{"compound": "SnMgAg₂STe₃", "space_group": "Cc, no. 9", "system": "in the unit cell of Ag₂CdSnSTe₃", "method": "DFT-r2SCAN", "G_VRH [GPa]": 13.42, "Young's modulus (Voigt–Reuss–Hill average) [GPa]": 36.09, "Voigt-Reuss-Hill Poisson ratio ν_VRH": 0.345, "longitudinal wave speed cL in a polycrystal [km s⁻¹]": 3.328, "transverse sound velocity vt of the polycrystalline aggregate [km s⁻¹]": 1.618}
{"compound": "Re₂Nb₂S₇Te", "space_group": "Pm, no. 6", "method": "rVV10", "G_VRH [GPa]": 31.83, "Young's modulus (Voigt–Reuss–Hill average) [GPa]": 79.47, "Voigt-Reuss-Hill Poisson ratio ν_VRH": 0.248}
{"compound": "KInF3", "space_group": "R-3", "method": "SevenNet-l3i5 (machine-learned potential)", "G_VRH [GPa]": 10.62, "Young's modulus (Voigt–Reuss–Hill average) [GPa]": 28.46, "single-crystal elastic constant C11 [GPa]": 50.48, "single-crystal elastic constant C12 [GPa]": 28.20, "single-crystal elastic constant C13 [GPa]": 19.85, "single-crystal elastic constant C33 [GPa]": 36.83}
{"compound": "PtSnSe₄", "space_group": "C2/m, no. 12", "method": "r2SCAN+rVV10", "G_VRH [GPa]": 25.97, "Young's modulus (Voigt–Reuss–Hill average) [GPa]": 64.78, "Voigt-Reuss-Hill Poisson ratio ν_VRH": 0.247}
{"compound": "CuPtO₂", "space_group": "R3̄m, no. 166", "method": "SevenNet-0 (machine-learned potential)", "G_VRH [GPa]": 52.51, "Young's modulus (Voigt–Reuss–Hill average) [GPa]": 141.3, "single-crystal elastic constant C11 [GPa]": 165.5, "single-crystal elastic constant C12 [GPa]": 113.2, "single-crystal elastic constant C13 [GPa]": 86.96, "single-crystal elastic constant C33 [GPa]": 635.1}
{"compound": "Ga₂Nb₅TiC₂", "space_group": "Amm2, no. 38", "method": "MACE-MPA-0 (machine-learned potential)", "G_VRH [GPa]": 78.94, "Young's modulus (Voigt–Reuss–Hill average) [GPa]": 207.6, "Voigt-Reuss-Hill Poisson ratio ν_VRH": 0.315, "longitudinal wave speed cL in a polycrystal [km s⁻¹]": 6.165, "transverse sound velocity vt of the polycrystalline aggregate [km s⁻¹]": 3.206, "Debye temperature derived from elastic moduli [K]": 436.9}
{"compound": "AlPt₅", "space_group": "Cmmm, no. 65", "method": "EAM (force field)", "G_VRH [GPa]": 61.04, "Young's modulus (Voigt–Reuss–Hill average) [GPa]": 169.6, "Voigt-Reuss-Hill Poisson ratio ν_VRH": 0.389, "longitudinal wave speed cL in a polycrystal [km s⁻¹]": 4.272, "transverse sound velocity vt of the polycrystalline aggregate [km s⁻¹]": 1.818, "Debye temperature derived from elastic moduli [K]": 248.0}
{"compound": "LuTlTe₂", "space_group": "P6₃/mmc, no. 194", "system": "in the unit cell of CsLuTe₂", "method": "DFT-PBEsol", "G_VRH [GPa]": 12.41, "Young's modulus (Voigt–Reuss–Hill average) [GPa]": 30.02, "single-crystal elastic constant C11 [GPa]": 41.52, "single-crystal elastic constant C12 [GPa]": 9.04, "single-crystal elastic constant C13 [GPa]": 4.73}
{"compound": "HgTiMg₂", "space_group": "P4/mmm, no. 123", "method": "MACE-MPA-0 (machine-learned potential)", "G_VRH [GPa]": 36.72, "Young's modulus (Voigt–Reuss–Hill average) [GPa]": 93.21, "single-crystal elastic constant C11 [GPa]": 92.37, "single-crystal elastic constant C12 [GPa]": 57.95, "single-crystal elastic constant C13 [GPa]": 51.79, "single-crystal elastic constant C33 [GPa]": 97.61}
{"compound": "Hf6C", "space_group": "P-31m", "method": "PET-OMAD-S (machine-learned potential)", "G_VRH [GPa]": 57.15, "Young's modulus (Voigt–Reuss–Hill average) [GPa]": 145.5, "single-crystal elastic constant C11 [GPa]": 181.7, "single-crystal elastic constant C12 [GPa]": 69.27, "single-crystal elastic constant C13 [GPa]": 66.22, "single-crystal elastic constant C33 [GPa]": 195.5}
{"compound": "CsRbMg2Bi2", "space_group": "P4mm", "method": "DFT-PBEsol", "G_VRH [GPa]": 11.42, "Young's modulus (Voigt–Reuss–Hill average) [GPa]": 28.24, "single-crystal elastic constant C11 [GPa]": 44.15, "single-crystal elastic constant C12 [GPa]": 6.71, "single-crystal elastic constant C13 [GPa]": 10.41}
{"compound": "V₂TaN₃", "space_group": "R32, no. 155", "method": "PET-MAD-S 1.6 (machine-learned potential)", "G_VRH [GPa]": 244.3, "Young's modulus (Voigt–Reuss–Hill average) [GPa]": 575.5, "single-crystal elastic constant C11 [GPa]": 609.9, "single-crystal elastic constant C12 [GPa]": 154.9, "single-crystal elastic constant C13 [GPa]": 89.76, "single-crystal elastic constant C33 [GPa]": 798.3}